First-principles data

Compound; Space group; Functional; Result
CsLaTeS; R3m, no. 160; DFT-HSE06; computed electronic band gap 2.27 eV
LaPtP; P-6m2; DFT-r2SCAN; "5d-projected electron count per La site in the occupied bands 2.0; centre of gravity of the occupied La 5d states with respect to the Fermi energy -3.24 eV; 4f-projected electron count per La site in the occupied bands 0.2; centre of gravity of the occupied La 4f states with respect to the Fermi energy -2.29 eV; 5d-projected electron count per Pt site in the occupied bands 8.9; centre of gravity of the occupied Pt 5d states with respect to the Fermi energy -3.80 eV"
LaIrAuGa₂; P4/nmm, no. 129; DFT-r2SCAN; "real permittivity ε′ at 633 nm -6.9; ε2 at 633 nm 17"
ruthenium; Fm-3m, no. 225; DFT-r2SCAN; "unscreened Drude plasma energy 10.77 eV; lowest plasmon energy 10.15 eV; plasmonic FOM (−Re ε/Im ε) at 633 nm 0.46; solar absorptivity of the opaque material 20 %; T_vis of a 10 nm film 7 %; mean interband ε″ (800–2500 nm) 48"
CaV₂B₆; Immm, no. 71; DFT-r2SCAN; "Fermi-level DOS projected onto Ca 3d orbitals (per eV per Ca atom) 0.23; Fermi-level DOS projected onto V 3d orbitals (per eV per V atom) 0.93; Fermi-level DOS projected onto B 2p orbitals (per eV per B atom) 0.10"
Ba₂InIrO₆; Fm-3m, no. 225; DFT-r2SCAN; "5p-projected electron count per Ba site in the occupied bands 5.9; centre of gravity of the occupied Ba 5p states with respect to the Fermi energy -11.92 eV; 5s-projected electron count per In site in the occupied bands 0.5; centre of gravity of the occupied In 5s states with respect to the Fermi energy -7.59 eV; 5p-projected electron count per In site in the occupied bands 0.7; centre of gravity of the occupied In 5p states with respect to the Fermi energy -5.34 eV"
Rb2RhCl6; Fm-3m; DFT-HSE06; computed electronic band gap 1.23 eV
K₄Np₃S₈; R-3m, no. 166; r2SCAN+rVV10; "electron DOS mass mde 19 m_e; effective conduction band density of states (300 K) 2.1e+21 cm^-3; E(next same-spin CB) − E(lowest CB) 0.01 eV; effective mass (holes) 10 m_e; density-of-states mass md* for holes 5.7 m_e; effective density of states at the valence band edge at 300 K 3.4e+20 cm^-3"
BaLaCuTeS₂; Cmcm, no. 63; r2SCAN+rVV10; formation energy per atom -1.80 eV per atom
C₁₆H₁₃ClOS; Cc, no. 9; r2SCAN+rVV10; "elastic tensor component C44 5.8 GPa; elastic tensor component C55 2.6 GPa; elastic tensor component C66 2.2 GPa; elastic tensor component C15 -1.0 GPa; elastic tensor component C25 0.0 GPa; elastic tensor component C35 -0.4 GPa"
SrPrCuSe₃; Pnma, no. 62; r2SCAN+rVV10; energy offset between the first and second valence bands 0.00 eV
Sr₂Ir₃AuGe₄; P-4m2, no. 115; DFT-r2SCAN; "spectral reflectance R(λ) at 450 nm 45 %; spectral reflectance R(λ) at 550 nm 53 %; spectral reflectance R(λ) at 633 nm 60 %; spectral reflectance R(λ) at 650 nm 64 %"